DFT results

Calculations on the gas-phase reaction Hf(N(CH3)2)4 → Hf(N(CH3)2)3 + N(CH3)2 with a collision-limit estimate on ωB97M(2)//PBE0-D3(BJ) with Lindemann falloff (remark: not checked against measurements) yield a log10 of an upper bound on the rate constant in s⁻¹ (300 °C, in 100 Pa of N2) of -16.6. With a collision-limit estimate on PBE0-D3(BJ) with Lindemann falloff, we obtain for the gas-phase reaction CH3NH2 → CH2NH2 + H (remark: not checked against measurements) a log10 of an upper bound on the rate constant in s⁻¹ (300 °C, in 100 Pa of N2) of -18.0. Calculations on the gas-phase reaction CH3CH(CH3)CH(CH3)CH3 → CH3CH(CH3)CHCH3 + CH3 with a collision-limit estimate on ωB97M(2)//PBE0-D3(BJ) with Lindemann falloff (remark: not checked against measurements) yield a log10 of an upper bound on the rate constant in s⁻¹ (300 °C, in 100 Pa of N2) of -13.6. Calculations on the gas-phase reaction cyclo[C(CH2)CHCHCHCH] → cyclo[C(CH)CHCHCHCH] + H with a collision-limit estimate on PBE0-D3(BJ) with Lindemann falloff (remark: not checked against measurements) yield a log10 of an upper bound on the rate constant in s⁻¹ (300 °C, in 100 Pa of N2) of -24.2. Calculations on the gas-phase reaction MoOF → MoF + O with a collision-limit estimate on r2SCAN-D4//PBE0-D3(BJ) with Lindemann falloff (remark: not checked against measurements) yield a log10 of an upper bound on the rate constant in s⁻¹ (300 °C, in 100 Pa of N2) of -47.4. With a collision-limit estimate on r2SCAN-D4//PBE0-D3(BJ) with Lindemann falloff, we obtain for the gas-phase reaction CH3C(CH3)C(CH3)CH3 → CH3C(CH2)C(CH3)CH3 + H (remark: not checked against measurements) a log10 of an upper bound on the rate constant in s⁻¹ (300 °C, in 100 Pa of N2) of -13.0. Calculations on the gas-phase reaction cod → cyclo[CH2CH2CHCHCH2CHCHCH] + H (cod: 1,5-cyclooctadiene) with a collision-limit estimate on CCSD(T)//PBE0-D3(BJ) with Lindemann falloff (remark: not checked against measurements) yield a log10 of an upper bound on the rate constant in s⁻¹ (300 °C, in 100 Pa of N2) of -15.3. With a collision-limit estimate on r2SCAN-D4//PBE0-D3(BJ) with Lindemann falloff, we obtain for the gas-phase reaction Al(C2H5)2Cp → Al(C2H5)(CH2)Cp + CH3 (remark: not checked against measurements) a log10 of an upper bound on the rate constant in s⁻¹ (300 °C, in 100 Pa of N2) of -9.3. With a collision-limit estimate on r2SCAN-D4//PBE0-D3(BJ) with Lindemann falloff, we obtain for the gas-phase reaction Ru(cymene)(chd) → Ru(cymene) + chd (chd: 1,3-cyclohexadiene, cymene: p-cymene) (remark: not checked against measurements; the products need a change of spin) a log10 of an upper bound on the rate constant in s⁻¹ (300 °C, in 100 Pa of N2) of -12.0. With a collision-limit estimate on PBE0-D3(BJ) with Lindemann falloff, we obtain for the gas-phase reaction cyclo[CH(CH3)CH2CH2CH2CH2CH2] → cyclo[CH2CH2CH2CH2CH2CH] + CH3 (remark: not checked against measurements) a log10 of an upper bound on the rate constant in s⁻¹ (300 °C, in 100 Pa of N2) of -13.3. With a collision-limit estimate on CCSD(T)//PBE0-D3(BJ) with Lindemann falloff, we obtain for the gas-phase reaction HfCl4 → HfCl3 + Cl (remark: not checked against measurements) a log10 of an upper bound on the rate constant in s⁻¹ (300 °C, in 100 Pa of N2) of -28.5. With a collision-limit estimate on PBE0-D3(BJ) with Lindemann falloff, we obtain for the gas-phase reaction cyclo[C(CH2CH3)CH2CH2CHCHCH] → cyclo[C(CH2)CH2CH2CHCHCH] + CH3 (remark: not checked against measurements) a log10 of an upper bound on the rate constant in s⁻¹ (300 °C, in 100 Pa of N2) of -6.0.